{"formula": "cubic MoMg₄N₄", "sg": "P-43m", "xc": "PET-OMat-S (machine-learned potential)", "mean atomic volume [Å^3/atom]": 12.8}
{"formula": "orthorhombic Pt₃Co₆TaTi₂", "sg": "Pmm2", "xc": "DFT (r2SCAN)", "mean atomic volume [Å^3/atom]": 12.7}
{"formula": "trigonal ZnCdS₂", "sg": "P3m1", "case": "P3m1 order with 12% unlike pairs", "xc": "Stillinger-Weber (force field)", "mean atomic volume [Å^3/atom]": 22.1}
{"formula": "cubic SnCsBr₃", "sg": "Pm-3m", "xc": "DFT (r2SCAN)", "mean atomic volume [Å^3/atom]": 39.5}
{"formula": "rhombohedral Ta₄Ge₃", "sg": "R3m", "xc": "DFT-PBE", "mean atomic volume [Å^3/atom]": 17.4}
{"formula": "rhombohedral In₄P₃As", "sg": "R3m", "case": "+1% biaxial strain in the (0001) plane", "xc": "PET-OMAD-S (machine-learned potential)", "mean atomic volume [Å^3/atom]": 26.4}
{"formula": "Ni4GeSi3", "sg": "R3", "case": "+2.4% biaxial strain in the (0001) plane", "xc": "DFT (r2SCAN)", "mean atomic volume [Å^3/atom]": 11.8}
{"formula": "monoclinic CuInH₂O₂", "sg": "C2", "xc": "DFT-PBEsol", "mean atomic volume [Å^3/atom]": 11.4}
{"formula": "tetragonal In₄Ba", "sg": "I4/mmm", "xc": "DFT-PBE", "mean atomic volume [Å^3/atom]": 31.9}
{"formula": "Ru5Ni", "sg": "P-3m1", "xc": "DFT (r2SCAN)", "mean atomic volume [Å^3/atom]": 13.1}
{"formula": "trigonal MoReSe₄", "sg": "P-3m1", "xc": "PBE+D3(BJ)", "mean atomic volume [Å^3/atom]": 19.4}
{"formula": "trigonal In₂PSb", "sg": "P3m1", "xc": "SevenNet-0 (machine-learned potential)", "mean atomic volume [Å^3/atom]": 31.4}